DFT results

crystal; space group; theory; remark; total magnetic moment per atom [Bohr magnetons per atom]
Ca1 Co1 N1; P4/mmm; r2SCAN; -; 0.00
Cs2 F3 O8 Rb3 Sr2 Ta2; C2; r2SCAN; -; 0.00
ScRu2Ga; P4/mmm; r2SCAN; the magnetic order is undecided; 0.09
TlBa2F5; Cm; r²SCAN+rVV10; -; 0.00
Co2 Nb2 Sn1; P4/mbm; r2SCAN; -; 0.00
Ba4WO7; P21; HSE06; -; 0.00
CsNaSn2O3; R32; r2SCAN; -; 0.00
Al13 Mg1 Na1 Te20; P1; r²SCAN+rVV10; -; 0.00
Al3 Sc1 Ti2; Cmmm; PBEsol; -; 0.00
Mo4 O7; P-1; r2SCAN; -; 0.00
Sr2LaIr8Ge6Si2Bi; P4/mmm; r2SCAN; -; 0.00
Co1 N2 Si1; Pna21; r²SCAN+rVV10; -; 0.00
BaZrP2; Pmmn; r2SCAN; -; 0.00
H3 K8 O1; R-3m; r²SCAN+rVV10; -; 0.04
Al1 O4 W1; C2/m; r2SCAN; -; 0.00
Au1 Li1 Mg1; F-43m; r2SCAN; -; 0.00
Ge11 S2; Cmcm; HSE06; -; 0.00
Au3 Cu2; P4132; r2SCAN; -; 0.00
ilmenite-type cadmium metagermanate; -; r2SCAN; -; 0.00
Nd7ThRu8O24; Pmm2; r2SCAN; "4f moments left out; the magnetic order is undecided"; 0.07
La2 N1 S1; R-3m; PBEsol; -; 0.00
Ba2Bi2O5; P21/m; r²SCAN+U; -; 0.00
Ca1 Hf6 Li18 Mg2 N24 Zr6; C2/m; r2SCAN; -; 0.00
ordered KMg0.5Zn0.5As; P-4m2; HSE06+D3; -; 0.00
Ge5 S6; F-43m; HSE06; -; 0.00
As2 Ba1 Ca6 Se7 Sn2 Tl2; P-3m1; r²SCAN+rVV10; -; 0.00
Tm3Al5O12 garnet; -; r2SCAN; 4f moments left out; 0.00
Zr7Sn2N6; P-3m1; r2SCAN; the magnetic order is undecided; 0.04
ordered NaLiRh2Pd4Ge1.5Si1.5; C2/m; r2SCAN; -; 0.00
In2 O5 Sn1; Pnma; HSE06; -; 0.00
Cs1 S2 Ta1; P63/mmc; r²SCAN+rVV10; -; 0.00
In2 S2 Se1; P-3m1; r²SCAN+rVV10; -; 0.00